Calculated properties

We ran DFT-r2SCAN on Pd2Ag5Al [Pbam] and found that its electric field gradient V_zz at Pd is 4.75 ×10²¹ V/m², its Pd quadrupolar asymmetry parameter η_Q is 0.59, its size of the Pd NMR quadrupolar coupling C_Q is 75.8 MHz, its position of the highest-frequency peak in the palladium NQR spectrum is 21.4 MHz, its electric field gradient V_zz at Al is 2.66 ×10²¹ V/m² and its Al quadrupolar asymmetry parameter η_Q is 0.51.
When C11H13BrN2O2 [P21] is calculated with r²SCAN with spin–orbit coupling, the spin splitting ΔE_VB is 0.00 meV and the SOC-induced conduction-band spin splitting is 0.00 meV.